First-principles data

According to LAK, Ga3Ir4Zr [Im-3m, no. 229] has an electronic density of states near the Fermi level (within about 0.2 eV) of 0.640 states/eV per atom.
At the AM05 level, In3PSb2 [I4/mmm, no. 139] shows an electronic density of states near the Fermi level (within about 0.2 eV) of 0.610 states/eV per atom.
According to PBE+D3(BJ), TaSnSe4 [P2/m] (on the lattice of TaPtSe4) has an electronic density of states near the Fermi level (within about 0.2 eV) of 0.387 states/eV per atom.
According to SCAN, AuAg2In [Fm-3m] (at 3 GPa) has an electronic density of states near the Fermi level (within about 0.2 eV) of 0.260 states/eV per atom and a mean carrier speed at the Fermi energy of 13.70 10⁵ m/s.
According to PBE, GeNi3Si3Ti [Pm, no. 6] (on the lattice of TiPt3Si3Ge) has an electronic density of states near the Fermi level (within about 0.2 eV) of 0.706 states/eV per atom.
According to r2SCAN+D3(BJ), AlAsB3N3 [P3m1, no. 156] (at 1 GPa) has an electronic density of states near the Fermi level (within about 0.2 eV) of 0.197 states/eV per atom.
At the LDA level, zirconium nitride (ZrN) [P63/mmc, no. 194] (+3% biaxial strain in the (0001) plane) shows an electronic density of states near the Fermi level (within about 0.2 eV) of 0.238 states/eV per atom, an elastic strain energy of 39.18 meV atom⁻¹ and a mean biaxial stress (tension positive) of 17.45 GPa.
At the r2SCAN+rVV10 level, In4S3Te3 [C2/m] (+2% biaxial strain in the (100) plane, other dimensions held) shows an electronic density of states near the Fermi level (within about 0.2 eV) of 0.098 states/eV per atom, an elastic strain energy of 7.726 meV atom⁻¹ and a mean biaxial stress (tension positive) of 2.144 GPa.
At the PBE level, Ba2NbO6Ru [P4/mmm, no. 123] shows an electronic density of states near the Fermi level (within about 0.2 eV) of 0.258 states/eV per atom, a spin polarization ratio near the Fermi energy of -40.90 % and a highest spin magnetic moment among all atomic sites of 0.944 Bohr magnetons.
At the PBE+D3 level, a nanosheet of CdS3Sn (+1.5% biaxial strain in its plane) shows an electronic density of states near the Fermi level (within about 0.2 eV) of 0.328 states/eV per atom, an elastic strain energy of 2.031 meV atom⁻¹ and a mean normal membrane stress (tension positive) of 1.089 N/m.
At the MS2 level, MoS4Ti [P2/m, no. 10] shows an electronic density of states near the Fermi level (within about 0.2 eV) of 0.517 states/eV per atom.
According to PW91, Fe2Mo2NbSc [Imm2, no. 44] has an electronic density of states near the Fermi level (within about 0.2 eV) of 1.097 states/eV per atom.
At the PBEsol level, GeNbSiV [Pmm2, no. 25] (at 10 GPa) shows an electronic density of states near the Fermi level (within about 0.2 eV) of 0.452 states/eV per atom.
At the r2SCAN+rVV10 level, TaW5 [P2/m, no. 10] shows an electronic density of states near the Fermi level (within about 0.2 eV) of 0.335 states/eV per atom.
According to WC, tetrataenite (FeNi) has an electronic density of states near the Fermi level (within about 0.2 eV) of 0.653 states/eV per atom, a mean carrier speed at the Fermi energy of 4.551 10⁵ m/s, a spin polarization ratio near the Fermi energy of -40.25 % and a highest spin magnetic moment among all atomic sites of 2.608 Bohr magnetons. In experiments on Fe0.5Ni0.5 (alloy, Fm-3m), the ordered moment is 2.6 μB (for Fe, neutron diffraction and magnetometry).
According to PBEsol, AuPd3 [Pm-3m, no. 221] (on the lattice of AuAg3) has an electronic density of states near the Fermi level (within about 0.2 eV) of 1.392 states/eV per atom.
According to WC, CaFeNbO6Sr [F-43m, no. 216] has an electronic density of states near the Fermi level (within about 0.2 eV) of 0.408 states/eV per atom, a spin polarization ratio near the Fermi energy of -98.76 % and a highest spin magnetic moment among all atomic sites of 0.956 Bohr magnetons.
At the r2SCAN level, nickel disilicide (NiSi2) [Fm-3m, no. 225] (at 1.5 GPa) shows an electronic density of states near the Fermi level (within about 0.2 eV) of 0.270 states/eV per atom and a mean carrier speed at the Fermi energy of 6.628 10⁵ m/s.
According to r2SCAN, a nanosheet of MoNb2ReS7Se (+3% biaxial strain in its plane) has an electronic density of states near the Fermi level (within about 0.2 eV) of 0.203 states/eV per atom, an elastic strain energy of 26.11 meV atom⁻¹ and a mean normal membrane stress (tension positive) of 4.324 N/m.
At the PBEsol level, PtNi3Ge4 [Pm] shows an electronic density of states near the Fermi level (within about 0.2 eV) of 0.330 states/eV per atom.
According to r2SCAN, HfRu [Pm-3m, no. 221] (on the lattice of HfCo) has an electronic density of states near the Fermi level (within about 0.2 eV) of 0.184 states/eV per atom, a mean carrier speed at the Fermi energy of 8.688 10⁵ m/s, a polycrystalline shear modulus in the Voigt-Reuss-Hill approximation of 127.9 GPa, an aggregate Young's modulus Y (VRH) of 331.3 GPa, a single-crystal elastic constant C11 of 494.6 GPa and a single-crystal elastic constant C12 of 157.0 GPa.
At the TPSS level, HfV3 [Pmmm, no. 47] (on the lattice of HfTi3) shows an electronic density of states near the Fermi level (within about 0.2 eV) of 1.742 states/eV per atom and a mean carrier speed at the Fermi energy of 1.894 10⁵ m/s.
According to r2SCAN, INi2P [R-3m, no. 166] has an electronic density of states near the Fermi level (within about 0.2 eV) of 0.622 states/eV per atom and a mean carrier speed at the Fermi energy of 4.168 10⁵ m/s.
At the LDA level, a sheet of TiSnS2Se2 shows an electronic density of states near the Fermi level (within about 0.2 eV) of 0.177 states/eV per atom.
According to LDA, rock-salt TiC [Fm-3m] (at 4 GPa) has an electronic density of states near the Fermi level (within about 0.2 eV) of 0.148 states/eV per atom.
According to PBE, CoCu3 [P4/mmm, no. 123] has an electronic density of states near the Fermi level (within about 0.2 eV) of 0.884 states/eV per atom, a mean carrier speed at the Fermi energy of 3.053 10⁵ m/s, a spin polarization ratio near the Fermi energy of -63.96 % and a highest spin magnetic moment among all atomic sites of 1.570 Bohr magnetons.
According to PBE, Ag [Im-3m] has an electronic density of states near the Fermi level (within about 0.2 eV) of 0.268 states/eV per atom and a mean carrier speed at the Fermi energy of 14.15 10⁵ m/s.
At the PBE level, ordered HgS0.5Se0.5 [R-3m, no. 166] (remark: doubtful) shows an electronic density of states near the Fermi level (within about 0.2 eV) of 0.437 states/eV per atom.
According to MS2, ThCr2Si2-type As2BaPd2 (started as I4/mmm) has an electronic density of states near the Fermi level (within about 0.2 eV) of 0.422 states/eV per atom.
According to PBEsol, B2 W0.5Mo0.5 has an electronic density of states near the Fermi level (within about 0.2 eV) of 0.518 states/eV per atom and a mean carrier speed at the Fermi energy of 6.418 10⁵ m/s.
At the revTPSS level, C3GeSi3Sn [P3m1, no. 156] (+1.6% uniaxial strain along [11-20]) shows an electronic density of states near the Fermi level (within about 0.2 eV) of 0.125 states/eV per atom.
At the PBEsol level, Hf4ZrN5 [R-3m] shows an electronic density of states near the Fermi level (within about 0.2 eV) of 0.302 states/eV per atom.